| Compound | Space group | Method | Remark | E_form [eV per atom] | experiment |
|---|---|---|---|---|---|
| palladium silicide (Pd2Si) | Fm-3m | PET-OMat-S (machine-learned potential) | - | -0.64 | Pd2Si (P-62m): formation enthalpy = -240 kJ/mol (298 K) |
| yttrium scandium indium nitride YSc2In2N5 | R3m | r²SCAN | doubtful: it includes the strain energy of another functional's geometry | -1.23 | - |